First-principles data

## associated pair of Mg-on-Al and Hf-on-Al defects in wurtzite AlN, located at the 180° domain wall with wall plane (10-10), zigzag 180° wall of IDB* type, supercell charge 0, defect coordinates (0.333, 0.667, 0), (-0.333, 0.333, -0.5) in the cell of the non-polar parent, A = 93 Å² per defect
r2SCAN+rVV10 results
shortest bond length of Hf in the energetically favored domain: 2.01 Å
Bader charge on Hf in the energetically favored domain: 2.33 e